Formula  Symmetry  System  Theory  b-axis lattice constant [Å]  Cell length c [Å]  Average distance from the dopant site to its 4 nearest neighbors [Å]  Relative change in volume per atom [%]
indium antimonide  Cmc21  Ti_In, 25% Ti-doped, under +3.6% (11-20) epitaxial strain  PBE  8.365  7.946  2.809  -2.543